First-principles data

| Formula | Space group | System | Theory | Distance from the Cl atom to its nearest neighbour, N (charge +1) [Å] | Distance from the Cl atom to its nearest neighbour, Ga (charge -1) [Å] |
|---|---|---|---|---|---|
| wurtzite GaN | P63mc | interstitial Cl | HSE | 1.68 | 2.11 |